Simulation summary

Calculations on h-Al2Ti (axes labelled so that a is shorter than b) with PBEsol (remark: not checked against measurements) yield an e-ph coupling constant of 0.190, a λ_tr (∥ a) of 0.214, an electron–phonon transport coupling parameter λ_tr for current along b of 0.206, a transport electron-phonon coupling constant λ_tr along c of 0.209 and an Allen-Dynes logarithmic average phonon frequency of 27.6 meV.

Calculations on δ-Pd2Al3 with r²SCAN + SOC (remark: not checked against measurements) yield an e-ph coupling constant of 0.196, a λ_tr (∥ a) of 0.205, a transport electron-phonon coupling constant λ_tr along c of 0.184 and an Allen-Dynes logarithmic average phonon frequency of 21.7 meV.